DFT results

We ran LDA on Ag3Au2 [I4/mmm] and found that its V/N is 16.4 A^3/atom.
When AgHfSi2 [P4/nmm] is calculated with HISS (remark: doubtful: the k-mesh, or the interpolation on it, may be too coarse), the N(E) within ~0.2 eV of EF is 0.360 states/eV per atom.
When Sn2PbCaO6 [Pmm2] is calculated with SevenNet-l3i5 (machine-learned potential), the total-energy difference E − E_P4/mmm is -25.39 meV/atom.
When SnCoAu2 [F-43m] is calculated with rev-vdW-DF2, the total magnetic moment per atom is 0.31 μ_B/atom.
When ordered CdS0.5Se0.25Te0.25 [P3m1] (uniaxial strain ε = -1% along [0001]) is calculated with MACE-MPA-0 (machine-learned potential), the strain energy is 0.494 meV/atom and the stress along the uniaxial loading direction (positive for tension) is -0.527 GPa.
When Mo2WZrS8 [P-6m2] is calculated with HSE06+D3(BJ) (remark: doubtful: it includes the strain energy of another functional's geometry), the formation energy from the elements is -1.09 eV per atom.
When lanthanum pyrosilicate (La2Si2O7) [C2/m] is calculated with vdW-DF-cx (remark: doubtful: it includes the strain energy of another functional's geometry), the formation energy from the elements is -3.24 eV per atom.
We ran HSE on ordered HgS0.5Se0.25Te0.25 [P-4m2] and found that its theoretical bandgap is 0.00 eV.
We ran B1WC on Be3MgSe4 [P-43m] (biaxially strained by -1.5% in the (001) plane) and found that its V/N is 18.6 A^3/atom.
We ran r²SCAN on Y2Ga4ScAlN8 [Amm2] (-1% uniaxial strain along [001]) and found that its photon energy at which the absorption coefficient reaches 10 μm⁻¹ is 3.508 eV, its optical reflectivity at a wavelength of 589 nm is 20.36 %, its RI at 589 nm is 2.645, its extinction coefficient k at 589 nm is 0.000, its RI at 193 nm is 2.310 and its extinction coefficient k at 193 nm is 1.752.
When SnZn2Co3 [P-3m1] is calculated with PET-OMat-S (machine-learned potential), the V/N is 13.0 A^3/atom.
We ran r²SCAN on RuPt2Ni2Ga5 [P4mm] and found that its N(E) within ~0.2 eV of EF is 0.387 states/eV per atom.